MoCrB$_{4}$ (P6/mmm, no. 191), uniaxial strain ε = +2.25% along [1$\bar{1}$00] by DFT-PBE → near-Fermi-level density of states (DOS, window half-width ≈ 0.4 eV) 0.454 states/eV per atom, maximum local spin moment 1.935 Bohr magnetons, strain energy per atom 6.612 meV atom⁻¹, σ (uniaxial, tension positive) 11.23 GPa